Crystal	Case	Method	Remark	Effective coordination number in cation layer 3 (counted from the surface, mean of both faces)
t-Hf0.5Zr0.5O2 (100) slab in vacuum (P42/nmc, 8 cation layers)	clean slab, Hf and Zr on alternating planes, indexed to a 3.6 × 3.6 × 5.2 Å bulk cell	r2SCAN+rVV10	not checked against measurements; it may have no barrier to the lower form; only metastable	7.1